{"formula": "TiP2O6F2", "sg": "P-3m1, trigonal", "case": "2D sheet, 3 layers", "xc": "DFT-r2SCAN", "electron effective mass m* [mₑ]": 1.04}